amorphous In2O3 (defect-free, quenched sample 5) was studied in HSE06 ΔSCF on r2SCAN geometries (remark: such values missed their lab check; a learned potential made the glass), where its shift of the mean ΔBE (O 1s − In 3d) from its value in crystalline In₂O₃ equals -0.15 eV.
Within optB86b-vdW on r2SCAN geometries, Ni migration by the vacancy mechanism in HfB2 [P6/mmm] (on Hf's site, paired with a vacancy of Hf) (remark: not checked against measurements; a lower path may be missing; activation energies built on it missed their lab check) is found to have a migration barrier within the (001) plane of 4.21 eV and a maximum saddle-point energy of the dopant-moving jumps, with the lowest dopant–vacancy pair as zero of 4.21 eV.
Co on Al's site in NbAl3 [I4/mmm] (the lowest of the inequivalent sites) was studied in r2SCAN, where its q_Bader(Co) equals -0.89 e, its magnetic moment on the Co atom equals 1.72 Bohr magnetons, its trace of the relaxation volume tensor equals -2.0 Å^3, its shortest Co-Al interatomic distance equals 2.66 Å and its shortest Co-Nb interatomic distance equals 2.90 Å.
W–O bond cleavage in WO₂(OH)-OWO₂OH (a cluster model of WO₃) by aqueous NH₂OH attacking through its O atom (3 extra explicit H2O, [etchant] = 1 M, incoming ligand coordinates to the metal first) was studied in LC-ωPBE-D3(BJ)/SMD//B3LYP-D4 (remark: this method missed its lab check; the metal has fewer neighbors than in many solids, so may react far more easily than its film; the metal may hold too few waters; ωB97M-V's barriers on metals are below measured ones; forms with a further bridge, which can be much lower, were left out), where its Gibbs energy of activation at 25 °C taken as the largest increase from the reactants or any preceding minimum equals 42.1 kJ/mol and its per-bond log10 TST rate (rate in s⁻¹) for 1 M etchant at T = 25 °C equals 5.4.
An N atom (bonded to 2 C and Ta; N-C 1.45 Å, N-Ta 1.98 Å) of intact adsorbed Ta(NMe2)5 on bare C54-phase TiSi₂(001) (0.64 nm⁻² coverage) was studied in r2SCAN ΔSCF on r2SCAN+rVV10 geometries (remark: its lab check passed, but had no case like this; the thin slab distorts; the surface is metastable, as it has a lower form; at best metastable, as a reacted form is lower; the hole is probably overscreened in this small cell; a charge-transfer final state, so the main line may lie higher), where its N 1s binding energy (referenced to the Fermi level, calibrated to one measured line) equals 399.44 eV.
Within r2SCAN ΔSCF on r2SCAN+rVV10 geometries, a surface Hf atom (bonded to 6 O, and to Cl of the adsorbate; 1.3 Å below the adsorbate-free surface's top heavy atom; one of 4 alike) beside reacted SiMeCl3 (split into CH3Cl2Si (on Hf and O) and Cl (on Hf)) on bare (1̄11) surface of monoclinic HfO₂ (0.76 nm⁻² coverage) (remark: its lab check passed, but had no case like this; its calibration, in a metal, may not carry over; other products may be lower; less sure for a transition metal in a compound) is found to have a Hf 4f7/2 binding energy (referenced to the vacuum level of the adsorbate-free surface, calibrated to one measured line) of 21.71 eV.
The etch step *Si + *NH2 + HBr(g) → *Si-Br + NH3(g) (HBr turning NH2 into NH3; once the site has reacted with 2 HBr) on adsorbate-free β-Si₃N₄(0001) (lateral cell size: 1.50 nm²) was studied in rev-vdW-DF2//r2SCAN+rVV10 (remark: not checked against measurements; the surface is metastable, as it has a lower form), where its barrier height ΔE‡ above the adsorbed pre-reaction complex equals 0.66 eV, its transition-state energy relative to the separated reactants equals -0.17 eV and its reverse barrier from the adsorbed products equals 1.89 eV.
The point defect Nᵢ in rhenium [P6₃/mmc, hexagonal] (1 bar N₂ atmosphere, in the absence of compound formation) was studied in r2SCAN (remark: this method missed its lab check on heats of solution), where its common logarithm of the equilibrium N-to-host atom ratio in solid solution at 100 °C equals -7.4, its common logarithm of the equilibrium N-to-host atom ratio in solid solution at 400 °C equals -6.2 and its common logarithm of the equilibrium N-to-host atom ratio in solid solution at 800 °C equals -5.5.
aqueous [WO2(C9H6NO)(OH)2]⁻ (distorted octahedral, singlet, ligand bound by 1 phenolic O and 1 ring N; ligand, in any protonation state: 8-hydroxyquinolinate) was studied in B3LYP-D4/C-PCM with no outer waters, where its bond length W–O(phenolic) equals 2.111 Å, its bond length d(W–N) to the ligand's ring donor atom equals 2.396 Å, its shortest oxo–W bond length equals 1.752 Å, its longest W=O bond length equals 1.757 Å and its W–OH distance equals 1.977 Å.
The reaction Si2H6(g) → SiH3* + SiH3* (dissociative adsorption; SiH3 goes to the In atom and SiH3 to the As atom) at two bonded surface atoms (bare In and bare As) on clean (110)-oriented InAs surface (1.57 nm² simulation cell) was studied in ωB97M-V//r2SCAN+rVV10 (remark: not checked against measurements), where its adsorption energy before reaction (negative if bound) equals -0.65 eV and its energy change on going from the separated reactants to the product equals -1.06 eV.
the gas-phase dissociative ionization e⁻ + GeMe2(OMe)2 → GeMe(OMe)2 + CH3⁺ + 2 e⁻ was studied in CCSD(T)//ωB97X-D3(BJ) (remark: not checked against measurements), where its thermochemical reaction threshold ΔE(0 K) equals 13.33 eV.
Within optB88-vdW//rev-vdW-DF2, HCOOH* + Br* → HCOO* + HBr* on Mo(321) (6.3 Br/nm² precoverage) (periodic surface cell of 1.11 square nanometres) (remark: the same calculation in rev-vdW-DF2 missed its lab check on clean surfaces' barriers; the layer rearranges into a higher form than its reference, and a lower one may exist) is found to have a barrier height from the separately adsorbed reactants of 1.14 eV and an Ea of the reverse step, with the products adsorbed apart as the reference of 0.30 eV.
Within PBEsol ΔSCF on r2SCAN+rVV10 geometries, a C atom (in C4H12GaN2; bonded to 3 H and N; C-N 1.44 Å; one of 2 alike) of the adsorbed product of the step O-H* + Ga(NMe2)3 → O-Ga(NMe2)2* + HNMe2 on hydroxylated wurtzite ZnO(0001) (5.6 bridging OH/nm²) (0.92 nm⁻² coverage) (remark: its lab check passed, but had no case like this; the slab has an unscreened polarization field; the slab's own field lowers the top's lines by roughly 0.2 eV against the substrate's; the product may have lower forms) is found to have a C 1s binding energy (referenced to the vacuum level of the adsorbate-free surface, calibrated to one measured line) of 288.54 eV.
3C-SiC (F-43m) with B on 1.56% of the Si sites (7.6×10²⁰ cm⁻³) (periodic array of neutral dopants, at the undoped r2SCAN lattice) was studied in r2SCAN (remark: the same calculation in HSE06 missed its lab check), where its SOC correction to m*_opt for the undoped host with rigid bands filled to the same hole density equals 1 %.
An O atom (neighbours Ga at 1.85 Å (which has 5 O), Zn at 1.89 Å (4 O), Ga at 1.89 Å (4 O)) in amorphous indium gallium zinc oxide with an atomic ratio of In:Ga:Zn = 4:2:3 (non-defective cell, melt-quench realization 6, spectrum broadened by 1 eV, photon energies calibrated using the experimental ZnO peak) was studied in r2SCAN with a full core hole (remark: not checked against measurements; a learned potential made the glass), where its O K-edge XANES peak height (absolute cross section, peak 1 of 2) equals 0.99 Mb and its O K-edge absorption cross section at the 2nd of 2 peaks equals 1.13 Mb.
Within HSE06, the As_Ga–N_As complex in zinc blende gallium monoarsenide [F4̄3m, cubic] (most stable geometry for each charge state) is found to have a formation energy change ΔE_form of the defect in charge state 0 for a -1.5% hydrostatic change in cell volume of -126 meV, a formation energy change ΔE_form of the defect in charge state 0 for a +1.5% hydrostatic change in cell volume of 119 meV, a formation energy shift for q = 0 under -2% in-plane biaxial strain on (001), energetically preferred orientation of -219 meV, a formation energy shift for q = 0 under +2% in-plane biaxial strain on (001), energetically preferred orientation of 162 meV, a ΔE_form (-1% strain, uniaxial stress ∥ [110], q = 0, most stable orientation) of -113 meV and a ΔE_form (+1% strain, uniaxial stress ∥ [110], q = 0, most stable orientation) of -23 meV.
Within PBEsol ΔSCF on r2SCAN+rVV10 geometries, a surface O atom (bonded to 2 H and Al; donating an H bond to O; 0.3 Å below the adsorbate-free surface's top heavy atom) beside intact adsorbed MeOH on α-Al₂O₃ with a hydroxylated (0001) facet carrying terminal OH at 5.1 nm⁻² and bridged OH at 5.1 nm⁻² (0.73 nm⁻² coverage) (remark: a bond of the surface opens) is found to have an O 1s binding energy (referenced to the vacuum level of the adsorbate-free surface, calibrated to one measured line) of 539.57 eV and an O 1s CLS relative to the substrate component of 3.06 eV.
Within PBEsol on HSE06 geometries, interstitial H (charge -1; 0.5 Å into the Si from the interface; nearest its centre are H at 0.0 Å, Si at 1.6 Å and Si at 2.5 Å) in a stack of Si₀.₅Ge₀.₅ biaxially strained to match the underlying Si(001) substrate (remark: atoms' shifts narrowly missed their lab check; one small model of the interface) is found to have a Ge 2p ΔBE due to the defect (initial state, single atom, r = 4.2 Å from the defect centre) of -0.52 eV, a change in Ge 2p binding energy on introducing the defect (initial-state model, 2-atom average at 4.4 Å from the defect centre) of -0.18 eV, a change in Si 2p binding energy on introducing the defect (initial-state model, 2-atom average at 4.4 Å from the defect centre) of -0.21 eV and a Si 2p ΔBE due to the defect (initial state, single atom, r = 4.5 Å from the defect centre) of -0.21 eV.
Within r2SCAN, an In atom (bonded to 6 O; 3.31 Å from the defect) at interstitial H (charge -1; as H on metal; nearest metals Ga at 1.7 Å, In at 1.9 Å, Ga at 3.0 Å, Ga at 3.3 Å and In at 3.3 Å) in amorphous In-Ga oxide (In:Ga = 1:2) (remark: not checked against measurements; a learned potential made the glass; usually not the lowest form at this charge; without the cell's charged background, about 0.2 eV higher per unit of positive charge; with the core hole its sign may differ) is found to have an initial-state In 1s core-level shift (CLS) from the mean In binding energy in the defect-free film of 0.46 eV and an initial-state ΔBE(In 1s) vs. the same atom without the defect of 0.12 eV.
Within PBEsol, the band of the O-H stretch of hydrogen-bonded OH bonded to two Zr (the higher in wavenumber of 2 such; one mode per cell) at the reacting site after the step O-H* + MoO2Cl2 → O-MoO2Cl* + HCl on hydroxylated (001) surface of monoclinic ZrO₂ with 7.5 bridging OH groups per nm² (slab model with a cell area of 1.1 nm²) (remark: not checked against measurements; the product may have lower forms) is found to have a surface-normal component of the infrared intensity per cell of 1.3 km/mol.
Within LC-ωPBE-D3(BJ)/SMD//B3LYP-D4, cleavage of Si-C in SiF₃-C₆H₅(aq) under acid hydrolysis by H₃O⁺, cluster model of an as-deposited or plasma-exposed low-k dielectric film (1 M etchant, 3 more waters treated explicitly, associative channel) (remark: this method missed its lab check; probably too high, as the hydronium must stay beside the bond) is found to have a Gibbs energy of activation at 25 °C taken as the largest increase from the reactants or any preceding minimum of 146.9 kJ/mol and a per-bond log10 TST rate (rate in s⁻¹) for 1 M etchant at T = 25 °C of -12.9.
a single Hf atom adsorbed on Fe(100) was studied in RPBE (remark: the same calculation in r2SCAN+rVV10 missed its lab check on barriers), where its E_exch, barrier for swapping with a top-layer atom equals 0.715 eV.
Within PBEsol on r2SCAN geometries, Bi dissolved in copper dialuminide [I4/mcm, tetragonal] (rich limits from the elemental reference phases or the onset of spontaneous vacancy formation, neglecting secondary compound phases) (remark: the same calculation in r2SCAN missed its lab check; this route is in doubt) is found to have an equilibrium activation energy for diffusion by the Al vacancy mechanism, relative to its most stable site (Cu-rich limit) of 1.68 eV and an equilibrium activation energy Q for diffusion via Al vacancies in the Al-rich limit, measured from its lowest-energy site of 1.95 eV.
The point defect N_O in hafnium(IV) silicate [I4₁/amd, tetragonal] (net spin moment: 0 μB for charge +1, 1 μB for charge 0) was studied in DD-r2SCAN (remark: one charge is never the lowest (negative U); the same atoms are lower as another defect; the spin is unsure; a lower electronic state was found; one vibration describes it poorly; such values missed their lab check), where its S (q = +1, from the q = 0 geometry) equals 31, its ħω_eff, charge state q = +1, along the +1/0 configuration coordinate equals 70 meV, its S (q = 0, from the q = +1 geometry) equals 140, its ħω_eff, charge state q = 0, along the +1/0 configuration coordinate equals 36 meV and its full width at half maximum of the emission band at 0 K for electron capture at charge +1 equals 0.86 eV.